Computed values

Formula; Space group; Method; Energy of formation [eV/atom]
rhombohedral GaSbSeTe₂; #160; PBE+D3(BJ); -0.21